Calculated properties

amorphous Si4O5N2, one CO molecule, at one cell's lowest site, centred 2.86 Å from the nearest atom of the undisturbed glass, closest contact C to O 2.70 Å by r2SCAN+rVV10 (remark: not checked against measurements; a learned potential made the glass; for the intact gas, which may also react with the glass) => dissolution energy (referenced to the free gas, negative if favorable) -0.16 eV, E_sol(with ZPE) − E_sol(without ZPE) 0.04 eV
tetragonal tungsten disilicide (WSi2) (I4/mmm), Si-site Na, element-rich limits at μ_i = μ_i(pure element) or where a vacancy formation energy reaches zero, other compounds neglected by PBEsol on r2SCAN geometries (remark: not checked against measurements; may not be converged with the cell's size) => solution energy of Na under W-rich conditions, relative to bulk Na 2.93 eV, solution energy of Na under Si-rich conditions, relative to bulk Na 3.60 eV
non-crystalline SiO2 with 1 mol of OH per 6 mol of Si (simulation cell Si36O75H6), one H2O molecule, lowest-energy site in one cell, centered 2.35 Å from the nearest atom of the pristine glass, shortest contact O–H 1.59 Å by rev-vdW-DF2 on r2SCAN+rVV10 geometries (remark: not checked against measurements; the glass is a bond-switching model) => dissolution energy (referenced to the free gas, negative if favorable) -0.73 eV
amorphous MgSiO3, one H2 molecule, at one cell's lowest site, centred 2.13 Å from the nearest atom of the undisturbed glass, closest contact H to Mg 2.09 Å by rev-vdW-DF2 on r2SCAN+rVV10 geometries (remark: not checked against measurements; a learned potential made the glass) => dissolution energy (referenced to the free gas, negative if favorable) -0.02 eV
interstitial Ru in amorphous GeSe2, net charge +2, Fermi energy at midgap, cell average over ground-state sites by HSE06 on r2SCAN geometries (remark: not checked against measurements; a learned potential made the glass; the guest binds to a flaw of the glass in some cells) => solution energy with a gas-phase Ru atom as reference -4.80 eV
cubic hafnium nitride (HfN) (Fm-3m), Hf-site Ag, element-rich limits at μ_i = μ_i(pure element) or where a vacancy formation energy reaches zero, other compounds neglected by r2SCAN meta-GGA (remark: not checked against measurements) => solution energy of Ag under Hf-rich conditions, relative to bulk Ag 3.85 eV, solution energy of Ag under N-rich conditions, relative to bulk Ag 2.96 eV
one Zn interstitial in hydrogenated amorphous silicon carbide, a-SiC:H, at 42% H, net charge +2, Fermi energy at midgap, cell average over ground-state sites by HSE06 on r2SCAN geometries (remark: not checked against measurements; the glass is a bond-switching model) => solution energy with a gas-phase Zn atom as reference 2.95 eV
cubic copper (Cu) (Fm-3m), I interstitial defect, most stable site, I takes a site of Cu and pushes that atom out, I next to 13 Cu, host Cu displaced off the lattice sites, I taken from I2 gas by PBEsol on rescaled r2SCAN geometries (remark: not checked against measurements; the small cell strains the interstitial, raising its energy) => solution energy without ZPE correction 5.89 eV, E_sol incl. r2SCAN ZPE 5.91 eV
amorphous SiOCN with 11 at.% H (Si40O40N18C10H14 model), one Ne atom, lowest-energy site in one cell, centered 2.68 Å from the nearest atom of the pristine glass, shortest contact Ne–H 2.70 Å by PBE0-D3(BJ) on r2SCAN+rVV10 geometries (remark: not checked against measurements; the glass is a bond-switching model) => dissolution energy (referenced to the free gas, negative if favorable) -0.09 eV
TaN (P-6m2), interstitial Al by RPBE on r2SCAN geometries (remark: not checked against measurements) => impurity formation energy of Al with μ_Al = E_bulk(Al) 9.28 eV
hexagonal niobium nitride (NbN) (P-6m2), N-site Co by optB86b-vdW on r2SCAN geometries (remark: not checked against measurements) => Co impurity formation energy, referenced to bulk Co and N2 7.38 eV
amorphous phase of HfO2, one H2 molecule, lowest-energy site in one cell, centered 2.41 Å from the nearest atom of the pristine glass, shortest contact H–O 2.20 Å by r2SCAN+rVV10 (remark: not checked against measurements; a learned potential made the glass; for the intact gas, which may also react with the glass) => dissolution energy (referenced to the free gas, negative if favorable) -0.05 eV, E_sol(with ZPE) − E_sol(without ZPE) 0.15 eV